Simulation summary

Ge hopping along Si¹⁺-Ge(for Si²⁺)-O at a Si(110)/SiO2 interface, model D (entry 71: Si-Si 2.49 Å, Si-O-Si 163°) by r2SCAN (VASP, relaxed, arrangements: 3, spin orbit: False) => formation energy E<sub>f</sub> relative to the atom in bulk crystalline Si 3.25 eV, energy difference for the hop (final minus initial) -1.54 eV
Na hopping along O-Pb(for Si⁴⁺)-O in amorphous SiO2, model D (around 17: Si-O-Si 116° and 177°) by HSE06 hybrid DFT => formation energy E<sub>f</sub> relative to the atom in bulk crystalline Si -5.21 eV, energy difference for the hop (final minus initial) 0.281 eV
across-type hop 12 of one Si atom along Si²⁺–O–C at the Si(110)–SiO<sub>2</sub> boundary (model D, 134° Si–O–Si bridge with its Si³⁺ replaced by C) by r2SCAN (CP2K, relaxed, arrangements: 3) => formation energy E<sub>f</sub> relative to the atom in bulk crystalline Si 2.34 eV, energy difference for the hop (final minus initial) -1.04 eV
Si hopping along Si²⁺-O-Si⁴⁺ at a Si(111)/SiO2 interface, model A (across 5: Si-O-Si 130°) at +5.0% strain by PET-MAD (a learned potential) => formation energy E<sub>f</sub> relative to the atom in bulk crystalline Si 2.47 eV, energy difference for the hop (final minus initial) 0.531 eV
Al migration along O-Si⁴⁺-O at a thick rough Si(001)/SiO<sub>2</sub> interface under -1.4% strain (model C, around site 14, Si-O-Si angles 132° and 160°) by PET-MAD (a learned potential) => formation energy E<sub>f</sub> relative to the atom in bulk crystalline Si 2.12 eV, activation barrier E<sub>a</sub> for the diffusion jump 0.687 eV
Pb hopping along Si⁰-Si³⁺-O at a Si(110)/SiO2 interface, model A (entry 8: Si-Si 2.34 Å, Si-O-Si 134°) by PET-MAD (a learned potential) => formation energy E<sub>f</sub> relative to the atom in bulk crystalline Si 3.74 eV, energy difference for the hop (final minus initial) -1.92 eV
silicon diffusion from Si²⁺ via O to substitutional Ge on the Si³⁺ site in model D of the Si(110)/SiO<sub>2</sub> interface at a strain of +4.0% (across-type hop 12, ∠Si–O–Si = 134°) by PET-MAD (a learned potential) => formation energy E<sub>f</sub> relative to the atom in bulk crystalline Si 2.73 eV, energy difference for the hop (final minus initial) -0.433 eV
thallium hopping along O-Si⁴⁺-O at the -1.2%-strained Si(110)/SiO<sub>2</sub> interface (model A, around site 17, Si-O-Si bond angles of 135° and 117°) by PET-MAD (a learned potential) => formation energy E<sub>f</sub> relative to the atom in bulk crystalline Si -2.02 eV, energy difference for the hop (final minus initial) 6.78 eV
selenium diffusion step across site 2 (Si–O–Si = 117°) of amorphous SiO<sub>2</sub> network model B, following Si(IV)–O–Al with Al substituted for Si(IV) by HSE06 hybrid DFT => formation energy E<sub>f</sub> relative to the atom in bulk crystalline Si -0.354 eV, energy difference for the hop (final minus initial) -1.46 eV, activation barrier E<sub>a</sub> for the diffusion jump 0.141 eV
O hopping along Si⁰-Si²⁺-O at a thick Si(001)/SiO2 interface, model D (entry 16: Si-Si 2.31 Å, Si-O-Si 132°) by r2SCAN (CP2K, relaxed, mesh: 3) => formation energy E<sub>f</sub> relative to the atom in bulk crystalline Si -0.592 eV, energy difference for the hop (final minus initial) 5.18 eV
Si migration along the O–Hf–O path (Hf substituting for Si⁴⁺) at the Si(001)/SiO<sub>2</sub> interface under +0.7% strain (model A, around site 32, Si–O–Si angles of 167° and 165°) by PET-MAD (a learned potential) => formation energy E<sub>f</sub> relative to the atom in bulk crystalline Si 3.08 eV, activation barrier E<sub>a</sub> for the diffusion jump 1.93 eV
O–Si(IV)–O migration pathway of carbon at the interface between Si(001) and SiO<sub>2</sub> (structure B strained by +4.0%, around site 30, Si–O–Si bridges of 153° and 157°) by PET-MAD (a learned potential) => formation energy E<sub>f</sub> relative to the atom in bulk crystalline Si 3.59 eV, energy difference for the hop (final minus initial) 0.172 eV
Si(3+)→O→Si(4+) diffusion step of P (thick Si(001)/SiO<sub>2</sub> interface, model D, across site 22, θ(Si-O-Si) = 152°, ε = +2.0%) by PET-MAD (a learned potential) => formation energy E<sub>f</sub> relative to the atom in bulk crystalline Si 3.04 eV, energy difference for the hop (final minus initial) 0.0271 eV
Si hopping along O-Si⁴⁺-NH(for O) at a rough Si(001)/SiO2 interface (around 1: Si-O-Si 115° and 132°) at +3.9% strain by HSE06 (CP2K, on relaxed structures) => formation energy E<sub>f</sub> relative to the atom in bulk crystalline Si 3.50 eV, energy difference for the hop (final minus initial) 1.30 eV
Ge migration along Si⁰–C–O (C on the Si²⁺ site) at the Si(001)/SiO<sub>2</sub> interface under +4.0% strain (model B, entry 12, Si–Si = 2.34 Å, ∠Si–O–Si = 138°) by r2SCAN (VASP, relaxed, arrangements: 3) => formation energy E<sub>f</sub> relative to the atom in bulk crystalline Si 2.75 eV, energy difference for the hop (final minus initial) -2.96 eV
S_O–Si⁴⁺–O hop of C at Si(110)/SiO<sub>2</sub> (interface model A, strain ε = -2.0%, around 20, θ(Si–O–Si) = 139° and 135°) by PET-MAD (a learned potential) => formation energy E<sub>f</sub> relative to the atom in bulk crystalline Si 3.50 eV, energy difference for the hop (final minus initial) 0.812 eV
Si hopping along Si⁰-Sn(for Si³⁺)-O at a Si(001)/SiO2 interface, model A (entry 1: Si-Si 2.39 Å, Si-O-Si 118°) by PET-MAD (a learned potential) => formation energy E<sub>f</sub> relative to the atom in bulk crystalline Si 3.95 eV, energy difference for the hop (final minus initial) -2.52 eV
N migration along the O–Si⁴⁺–O path in a-SiO<sub>2</sub> (model A, around site 144, Si–O–Si angles 174° and 131°) by PET-MAD (a learned potential) => formation energy E<sub>f</sub> relative to the atom in bulk crystalline Si 4.26 eV, energy difference for the hop (final minus initial) -0.141 eV
O hopping along Ge(for Si⁴⁺)-BH(for O)-Si⁴⁺ in amorphous SiO2, model A (across 48: Si-O-Si 174°) at +2.0% strain by PET-MAD (a learned potential) => formation energy E<sub>f</sub> relative to the atom in bulk crystalline Si 0.483 eV, energy difference for the hop (final minus initial) -1.26 eV
B hopping along O-Si⁴⁺-O in amorphous SiO2, model C (around 60: Si-O-Si 131° and 129°) by PET-MAD (a learned potential) => formation energy E<sub>f</sub> relative to the atom in bulk crystalline Si 2.66 eV, energy difference for the hop (final minus initial) -0.505 eV
Si²⁺–O–Si⁴⁺ diffusion path of As across bridge #5 (130° angle at O) at the Si(111)–SiO<sub>2</sub> interface (model A) with +0.4% applied strain by HSE06 hybrid DFT => formation energy E<sub>f</sub> relative to the atom in bulk crystalline Si 2.71 eV, energy difference for the hop (final minus initial) -0.117 eV, activation barrier E<sub>a</sub> for the diffusion jump 0.919 eV
S hopping along Si⁴⁺-NH(for O)-Si⁴⁺ in amorphous SiO2, model A (across 31: Si-O-Si 142°) by HSE06 hybrid DFT => formation energy E<sub>f</sub> relative to the atom in bulk crystalline Si 0.435 eV, energy difference for the hop (final minus initial) -0.0999 eV
germanium jump from O-site NH via Si⁴⁺ to O, around site 3 (Si-O-Si bond angles 124° and 162°) in model A of the Si(001)/SiO<sub>2</sub> interface strained by -5.0% by PET-MAD (a learned potential) => formation energy E<sub>f</sub> relative to the atom in bulk crystalline Si 4.59 eV, energy difference for the hop (final minus initial) 0.345 eV
Si hopping along CH2(for O)-Si⁴⁺-O at a Si(001)/SiO2 interface, model A (around 19: Si-O-Si 144° and 155°) by HSE06 hybrid DFT => formation energy E<sub>f</sub> relative to the atom in bulk crystalline Si 3.37 eV, energy difference for the hop (final minus initial) 0.760 eV